Simulation summary

compound  space group  case  functional  remark  result
fluorinated monoclinic HfO2(-111), with 18.3 F per nm²  -  C atom (bonded to 2 H and C, and to Hf of the surface) of intact adsorbed AlEt3, coverage 0.76 per nm²  HSE06 ΔSCF on r²SCAN+rVV10 geometries  not checked against measurements; the surface is metastable, as it has a lower form; partly dissociated, with a bond stretched by over 18%; a bond of the surface opens  C 1s binding energy shift relative to C bonded to 2 H, C and Al in gas-phase triethylaluminum 0.98 eV
zinc-blende indium phosphide  F-43m  Hᵢ–Cd_In, lowest-energy configuration for each charge state  HSE06  -  defect relaxation volume for q = 0 11.5 Å3; strain derivative of the formation energy in charge state 0 under tensile biaxial strain in the (001) plane -46 meV/%; strain derivative of the defect formation energy for uniaxial stress along [110] (tensile strain positive), charge state 0, minimum over defect orientations -28 meV/%; strain derivative of the defect formation energy for uniaxial stress along [110] (tensile strain positive), charge state 0, maximum over defect orientations -18 meV/%
step SiH₃CH₃* → SiH₂CH₃* + H* on EtCp-precovered NiSi(111) (Ni/Si termination, 1.9 EtCp nm⁻²)  -  1.54 nm² of surface per periodic cell  harmonic transition-state theory on r²SCAN+rVV10//rev-vdW-DF2  the same calculation in rev-vdW-DF2 missed its lab check on clean surfaces' barriers; no saddle was found on the path  log10 of the forward rate constant in s⁻¹ at 200 °C 12.9; log10 of the forward rate constant in s⁻¹ at 300 °C 13.0; log10 of the forward rate constant in s⁻¹ at 400 °C 13.1; log₁₀(k_−1/s⁻¹), reverse step, per site with θ = 1 for each reacting adsorbate, T = 300 °C 1.8
Si₀.₅Ge₀.₅(100), with OH on each dimer's Si and H on its Ge, on alternate sides of the row  -  band of the Hf-O stretch of O bonded to Hf and Si (mixed with the motion of the slab's own bonds; one mode per cell) at the reacting site after the step O-H* + Hf(NMe2)4 → O-Hf(NMe2)3* + HNMe2, cell covering 1.2 square nanometres  PBEsol  one random arrangement of the alloy; the product may have lower forms  band position (harmonic approximation) 438 cm⁻¹
P substituting for Si at the coincidence interface of Si-terminated NiSi2(111) with N-terminated TiN(111)  -  substituting on the most compressed Si site, one solute atom per 0.88 nm², matched at 7:12 surface cells, rotated by 10.9°, TiN strained by -2.8% and -2.8%  r2SCAN  not checked against measurements; an idealized interface, with no sites tried inside the TiN  energy of the segregated solute minus that of the solute on a substitutional site in bulk NiSi₂ 0.83 eV
diamond cubic Si  Fd-3m  Au on Si's site next to Ga on Si's site, charge -1, spin 1/2, about Cs symmetry, nucleus: Si with 4 Si at 2.35 to 2.37 Å, 2.36 Å from the atom with the most spin, mean of 2 alike  PBEsol on HSE06 geometries  the isotropic part lacks core polarization  isotropic HFCC of ²⁹Si -13.8 MHz; ²⁹Si dipolar hyperfine coupling T (A∥ = a_iso + 2T) -3.29 MHz
reaction Al(iPr-amd)(CH3)2* → Al(iPr-amd)(CH3)* + CH3* on Al/Cu-terminated η2-CuAl(001) (axes b < c < a)  -  iPr-amd: N,N'-diisopropylacetamidinate  r²SCAN+rVV10//rev-vdW-DF2  the same calculation in rev-vdW-DF2 missed its lab check  activation energy (E_a) relative to the adsorbed reactant state 0.06 eV; transition-state level on the energy profile, with the gas-phase reactant as zero -1.25 eV
bare Mo(110)  -  band of the bend of CH bonded to two C and Co (the 5th highest in wavenumber of 6 such; 2 modes per cell) at the reacting site after the step CoCp(CO)2 → Co(C5H5)(CO)* + CO*, 1.1 nm² cell  r²SCAN+rVV10  such values missed their lab check in r2SCAN+rVV10; the product may have lower forms  ν̃_harm of the band's lowest-wavenumber component 906 cm⁻¹; harmonic wave number of the uppermost mode in the band 922 cm⁻¹
Cl-transfer step from adsorbed Al(CH₃)Cl to the Rh(100) surface, Al(CH₃)Cl* → Al(CH₃)* + Cl*  -  -  rev-vdW-DF2  this method puts whole depositions too far uphill  reaction energy with each species adsorbed separately -0.58 eV
amorphous In-Ga mixed oxide with a molar In-to-Ga ratio of 1:2  -  O atom (bonded to 2 In and 1 Ga; 3.58 Å from the defect) at interstitial H (charge -1; as a hydroxyl; nearest metals Ga at 2.4 Å, Ga at 2.6 Å, In at 2.6 Å, Ga at 2.7 Å and In at 3.0 Å)  r2SCAN  such values missed their lab check; a learned potential made the glass; metals trap two of the electrons, and in HSE06 such forms are almost never as stable as charge +1  nuclear quadrupole coupling constant C_Q of ¹⁷O 2.66 MHz; asymmetry η_Q of the quadrupole coupling tensor 0.79
dissociation of adsorbed CH₃CH₂I into adsorbed C₂H₅ and I on CO-precovered Ru(0001) (9.8 CO per nm²)  -  1.02 nm² of surface per periodic cell  harmonic transition-state theory on rev-vdW-DF2  this method missed its lab check on clean surfaces' barriers  log10 of the forward rate constant in s⁻¹ at 200 °C 5.6; log10 of the forward rate constant in s⁻¹ at 300 °C 6.8; log10 of the forward rate constant in s⁻¹ at 400 °C 7.7; log₁₀(k_−1/s⁻¹), reverse step, per site with θ = 1 for each reacting adsorbate, T = 300 °C 1.2
a-Y₂Si₂O₇  -  reaction Si-O + HF → Si-F + H-O of one molecule with one Si-O bond, for cleavage of one 1.65 Å bond chosen for its low final-state energy, with attack on Si bound to 4 O and the leaving O bridging 1 Si and 2 Y at 92° and 122° to the cleaved bond  r²SCAN+rVV10  this method missed its lab check on reaction energies; a learned potential made the glass; other bonds change too; the search is unsure in glasses with a metal; the molecule falls apart with no barrier  reaction energy ΔE referenced to the isolated molecule and the bare glass, negative if favorable -1.49 eV
w-aluminum nitride  -  Hᵢ–Li_Al, charge -1, atom: Al with 4 N at 1.84 to 1.92 Å and 1 Li at 2.57 Å, 2.6 Å from the defect  HSE06 ΔSCF on r²SCAN geometries  such values missed their lab check, which had only other elements  Al 2p XPS chemical shift relative to the defect-free host -0.72 eV
fluorinated bixbyite In2O3(111), with 3.4 F per nm²  -  reaction In(PEt3)* + 3 F* → In vacancy + InF3(PEt3)(g) at a top In atom (originally bonded to 3 O and 3 F), 1.78 nm² cell  HSE06-D3(BJ)//r²SCAN+rVV10  not checked against measurements; a state may be metastable  ΔE_des of the etch product 5.66 eV
M-phase (P21/c) ZrO₂ (-111) film with 6 layers of metal ions and vacuum on both sides  -  clean surfaces, 1 Zn substituting for Zr and 1 O vacancy per 44 Å² cell, dopants in the central layers  PBEsol on r²SCAN+rVV10 geometries  not checked against measurements  E_sol relative to wurtzite ZnO (taken up) and monoclinic ZrO₂ (given off) 2.096 eV per Zn; absolute change in vacuum-level offset upon doping 0.36 eV
H_i in a-In-Mg-Zn-O (In:Mg:Zn = 3:1:2)  -  averaged over sites  HSE06  a learned potential made the glass; not checked against measurements; leaves out levels buried in the valence band, so may be too shallow; some of its traps are shallow in r2SCAN, and may ionise in a larger cell  ε_KS − ε_CBM for the occupied defect state, charge -1, hydroxyl with two trapped electrons beside it -0.80 eV